Computed values

| Crystal | System | Theory | Remark | Binding energy of the Co 2p3/2 photoemission line (zero at the Fermi level, calibrated using one measured line) [eV] |
|---|---|---|---|---|
| Si-terminated bare CoSi2(111) surface (outermost trilayer Si-Co-Si) | surface Co atom (bonded to 2 H and 7 Si; 0.3 Å below the adsorbate-free surface's top heavy atom) beside reacted H2 (split into 2 × H (on Co and Si)), coverage = 0.91/nm2 | RPBE ΔSCF on r2SCAN+rVV10 geometries | its lab check passed, but had no case like this; its calibration, in a metal, may not carry over; other products may be lower | 778.68 |
| clean Co(0001) | surface Co atom (bonded to 9 Co, and to C of the adsorbate; level with the adsorbate-free surface's top heavy atom; one of 3 alike) beside reacted SiMe3Cl (split into C2H6Si (on Co), CH3 (on Co) and Cl (on Co)), coverage = 1.19/nm2 | RPBE ΔSCF on r2SCAN+rVV10 geometries | its lab check passed, but had no case like this; its calibration, in a metal, may not carry over; other products may be lower; about the mean of a spin-split line | 778.16 |